Calculations on a Tc_Ti center in rutile O2Ti (space group P4_2/mnm) (charge 0, spin 3/2, about D2h symmetry, nucleus: Ti with 6 O at 1.93 to 2.00 Å, 3.57 Å from the atom with the most spin, mean of 4 alike) with HSE06 hybrid DFT (remark: not checked against measurements) yield a ⁴⁷Ti quadrupolar coupling constant of -19.3 MHz and an EFG asymmetry parameter η of 0.43.
With HSE06 hybrid DFT, we obtain for a Mn_Ti center in antiferrodistortive O3SrTi (charge 0, spin 3/2, about C1 symmetry, nucleus: Ti with 6 O at 1.87 to 2.04 Å, 3.87 Å from the atom with the most spin, mean of 3 alike) (remark: not checked against measurements; some of the distortion may be the host's own; its structure isn't quite that of the measured centre) a ⁴⁷Ti quadrupolar coupling constant of 10.9 MHz and an EFG asymmetry parameter η of 0.41.